Simulation summary

Formula & Case & Method & Remark & O 1s binding energy shift in the initial-state approximation, relative to the O mean in the pristine film [eV] & O 1s binding energy shift in the initial-state approximation, relative to the same atom without the defect [eV] \\
\hline
InGaZnO$_4$ (amorphous) & O atom (bonded to 1 In and 3 Zn; 3.88 Å from the defect) at an O vacancy (charge 0; the missing O was bonded to 1 In, 1 Ga and 1 Zn; nearest metals In at 1.6 Å, Ga at 1.6 Å, Zn at 2.7 Å, Zn at 3.1 Å and Ga at 3.4 Å) & r2SCAN & not checked against measurements; a learned potential made the glass; with the core hole its sign may differ & 0.48 & 0.26 \\